Computed values

| crystal | symmetry | system | functional | remark | result |
|---|---|---|---|---|---|
| Ta5Nb3 | P4/mmm | +1.5% biaxial strain in the (001) plane | r2SCAN meta-GGA | - | volume per atom 18 Å^3/atom |
| ordered Hf1.5Ti0.5Ru | Amm2, orthorhombic | - | HSE06 hybrid DFT | - | electronic density of states near the Fermi level (within about 0.2 eV) 0.625 states/eV per atom |
| Pd2CoNi4 | Imm2 | - | HSE12s | - | calculated Eg 0.0 eV |
| Al3AuPr | I4mm, tetragonal | - | DFT (PBEsol) | - | formation enthalpy -0.6 eV/atom |
| Se6SnTe4Zr4 | P3m1, trigonal | - | r2SCAN+rVV10 | - | volume per atom 28 Å^3/atom |
| scandium dioxide | C2/m, monoclinic | (001) in-plane biaxial strain of +2.4% | r2SCAN meta-GGA | doubtful: two programs disagree under PBEsol | energy relative to the unstrained structure 10.97 meV atom⁻¹ |
| ScAg2SbS4 | P2/m | - | r2SCAN meta-GGA | - | formation enthalpy -0.8 eV/atom |
| CuLi7 | Fm-3m, cubic | - | HSE06 hybrid DFT | doubtful: it includes the strain energy of another functional's geometry | formation enthalpy 0.0 eV/atom |